Simulation summary

compound	symmetry	system	method	result
hexagonal Sc<sub>2</sub>Se	P6<sub>3</sub>/mmc, No. 194	-	r2SCAN meta-GGA	density of electronic states g(E) within roughly 0.2 eV on either side of the Fermi level 1.732 states/eV per atom; Drude plasma energy ħω_p averaged over directions 3.009 eV; Drude ħω_p (ab-plane component) 2.744 eV; Drude plasma frequency for light polarized along c 3.478 eV; direction-averaged resistivity scaling figure of merit (ρ<sub>0λ</sub>) 11.42 10⁻¹⁶ Ω m²; basal-plane resistivity scaling figure of merit (ρ<sub>0λ</sub>) 14.62 10⁻¹⁶ Ω m²
orthorhombic Sc<sub>3</sub>GeSe<sub>2</sub>	Immm, No. 71	-1.5% uniaxial strain along [100]	DFT-LDA	density of electronic states g(E) within roughly 0.2 eV on either side of the Fermi level 0.356 states/eV per atom; elastic strain energy 1.751 meV/atom; tension-positive uniaxial stress -1.894 GPa
cubic Cu<sub>4</sub>AgZr	F-43m, No. 216	-	DFT (PBEsol)	density of electronic states g(E) within roughly 0.2 eV on either side of the Fermi level 0.558 states/eV per atom; Drude plasma energy ħω_p averaged over directions 4.065 eV; direction-averaged resistivity scaling figure of merit (ρ<sub>0λ</sub>) 10.98 10⁻¹⁶ Ω m²
tetragonal Rh<sub>2</sub>AuTi<sub>3</sub>	P4/mmm, No. 123	-	r2SCAN meta-GGA	density of electronic states g(E) within roughly 0.2 eV on either side of the Fermi level 0.810 states/eV per atom; electron spin polarization in an energy window around E<sub>F</sub> 2.91 %; max. atomic spin moment m<sub>s</sub> 0.776 μB